Computed values

compound	system	functional	remark	charge state stable throughout the band gap of InAs [e]
an In dangling bond (backed by two As and one O) with added OH near the interface of HfO2 on In-terminated InAs(001)	0.2 Å into the InAs from interface 1, the upper cation-terminated (001) face of InAs against HfO2	r²SCAN	one site in one model; shallow levels aren't counted; a lower structure may be missing; the passivant also bonds to other atoms; a nearby site is lower; a lower state of another sort isn't counted	0.00